CH3CH(CH2)NC(CH2)NCH(CH3)CH3(ads) → CH3CH(CH3)NC(CH2)NCH(CH2)CH2(ads) + H(ads) on NiSi(010) (Ni/Si termination, b < a < c) / r²SCAN+rVV10//rev-vdW-DF2 (remark: not checked against measurements; the surface itself rearranges) / reaction energy at infinite separation of the adsorbed species 0.23 eV
the reaction CoCl2* + H* → CoCl* + HCl* on Al/Co-terminated CoAl(110) precovered with 6.6 H per nm², 0.91 nm² cell / r²SCAN+rVV10//rev-vdW-DF2 (remark: this method puts whole depositions too far uphill; the energy of spin polarization is rev-vdW-DF2's; the slab's lower magnetic state isn't used) / reaction energy at infinite separation of the adsorbed species 1.37 eV
the reaction Al(CH3CH(CH2)CH3)2(N(CH3)2)* → Al(CH3CH(CH2)CH3)(N(CH3)2)* + CH3CH(CH2)CH3* on Al-terminated D023-ZrAl3(110) / rev-vdW-DF2 (remark: this method puts whole depositions too far uphill) / reaction energy at infinite separation of the adsorbed species -0.42 eV
the reaction SiClI3* → SiI3* + Cl* on Si-terminated C49-TiSi2(021) (axes a < c < b) / rev-vdW-DF2 (remark: not checked against measurements; the surface itself rearranges; an adsorbate has partly split) / reaction energy at infinite separation of the adsorbed species -1.71 eV
elementary step CH2CH(O)CCH* + * → CHCCH(CH)O* + H* on Rh(100) / optB88-vdW//rev-vdW-DF2 (remark: not checked against measurements) / reaction energy at infinite separation of the adsorbed species 0.06 eV
the reaction Cu(CF3C(O)CC(CF3)O)(cod)* → Cu(cod)* + CF3C(O)CC(CF3)O* on Cu(111), cod: 1,5-cyclooctadiene / r²SCAN+rVV10//rev-vdW-DF2 (remark: this method puts whole depositions too far uphill) / reaction energy at infinite separation of the adsorbed species -0.09 eV
splitting of chemisorbed CH3N(CH3)CH2CH2NCH3 into adsorbed CH3N(CH3)CH2CHNCH3 and a hydrogen adatom on Al-terminated NiAl(100) / r²SCAN+rVV10//rev-vdW-DF2 (remark: not checked against measurements) / reaction energy at infinite separation of the adsorbed species -0.72 eV
reaction Ir(MeCp)(cod)* → Ir(cyclo[CCH2CH2CHCHCH2CH2CH])(MeCp)* + H* on Ir(111) precovered with 3.7 N per nm², 1.61 nm² cell, cod: 1,5-cyclooctadiene / rev-vdW-DF2 (remark: this method puts whole depositions too far uphill; an adsorbate's ring lies on the surface, and has nearly left its metal) / reaction energy at infinite separation of the adsorbed species -1.86 eV
Hf(NH)Br3(a) → HfNBr3(a) + H(a) on HfN(100)-Hf/N / r²SCAN+rVV10//rev-vdW-DF2 (remark: this method puts whole depositions too far uphill) / reaction energy at infinite separation of the adsorbed species 0.14 eV
the reaction Al(N(CH3)2)* + H* → Al* + HN(CH3)2* on Al/Ru-terminated RuAl(110) / r²SCAN+rVV10//rev-vdW-DF2 (remark: this method puts whole depositions too far uphill; the slab's lower magnetic state isn't used) / reaction energy at infinite separation of the adsorbed species 0.48 eV
SiIOCH3(ads) → CH3O(ads) + SiI(ads) on ZrSi2(021) (Si termination, axis order c < a < b) / rev-vdW-DF2 (remark: not checked against measurements) / reaction energy at infinite separation of the adsorbed species -0.79 eV
Ru(10-10) with 1.1 O per nm² on its terrace, etch step *Ru + *O → RuO(g) (the Ru is an adatom, and takes O from the terrace), 0.92 nm² cell / RPBE//r²SCAN+rVV10 (remark: not checked against measurements; its electronic state is in doubt; r2SCAN+rVV10's magnetism here may be an artefact; the open-shell product is less sure) / reaction energy to the separated products 5.18 eV